PBEsol ΔSCF on HSE06 geometries run on interface model of orthorhombic Hf0.5Zr0.5O2(100) on a-Al2O3, Al atom (bonded to 5 O at 1.79 to 1.90 Å; 2.3 Å from the defect's centre; 0.8 Å into the amorphous Al2O3 from the interface) at an O vacancy (charge -1; spin moment 1 μB; at the interface) in a stack (remark: atoms' shifts narrowly missed their lab check; one small model of the interface; the alloy is an ordered stand-in; the frozen core made Al's shifts 12% off in test molecules) finished: Al 2p initial-state shift referenced to the same atom without the defect = -0.08 eV, final-state relaxation contribution to the Al 2p BE shift vs. the same atom with no defect = -0.16 eV